Calculated properties

B3LYP-D4/C-PCM run on the intermediate in the aqueous cleavage of the Ga-O bond of Ga(OH)2(H2O)-OZn(OH)(H2O)2 (a cluster model of an oxide of In, Ga, Zn or Sn, such as IGZO or ITO) by HCl, 3 further explicit waters, etchant at 1 mol/L, its parts already together, a path on which the metal first binds the new group; at this point: with the bond whole and a new group other than water on the metal finished: new Ga–Cl bond length = 2.599 angstrom, entering group–reaction centre–leaving group bond angle = 176 degrees